Computed values

Within GGA-PBE, Pu2C3-type lanthanum sesquicarbide is found to have a unit-cell edge length a of 8.817 Å, a D_calc of 6.082 g/cm³, an average nearest-neighbor distance ⟨d_NN⟩ of 1.880 Å, a minimum first-shell coordination distance d_min of C of 1.330 Å and a longest C–X distance (X = first-shell neighbor) of 1.330 Å. Measurements on it find a = 8.816 Å (D5c) and a density of 6.078 g/cm³ (X-ray).
Within r²SCAN+D3(BJ), Cu2ZnSnO4 (P4mm) is found to have a unit-cell edge length a of 3.830 Å, a c-axis length of 7.430 Å, a D_calc of 5.717 g/cm³, an average nearest-neighbor distance ⟨d_NN⟩ of 1.982 Å, a minimum first-shell coordination distance d_min of Zn of 1.974 Å and a longest Zn–X distance (X = first-shell neighbor) of 1.974 Å.